Simulation summary

With HSE06 hybrid DFT, we obtain for a two-dimensional (2D) nanosheet of BiSbTe3 an ionization energy of 5.55 eV. With PBE+D3(BJ), we obtain for a sheet of 1T-SnSe2 in P-3m1 (3 layers) an ionization energy of 5.91 eV.